Simulation summary

HSE06 predicts that SrAg₂SnS₄ (space group No. 23) has a calculated direct gap Eg^dir of 1.85 eV and a bandgap calculated with spin–orbit coupling (SOC) of 1.11 eV.

PBEsol gives Cd₃MnTe₄ (space group No. 121) (temperature: 300) (remark: without scattering by spins) a largest principal value of the PBEsol BTE lattice thermal conductivity tensor at 300 K of 4.38 W m-1 K-1, a directionally averaged isotopically pure lattice thermal conductivity κ_lat at 300 K from the Boltzmann transport equation with the PBEsol functional of 4.34 W m-1 K-1, a lattice thermal conductivity along the a axis at 300 K from the Boltzmann transport equation with the PBEsol functional of 4.38 W m-1 K-1, a lattice thermal conductivity along the b axis at 300 K from the Boltzmann transport equation with PBEsol of 4.38 W m-1 K-1 and a lattice thermal conductivity κl parallel to c at T = 300 K from Boltzmann transport calculations with the PBEsol functional of 4.15 W m-1 K-1.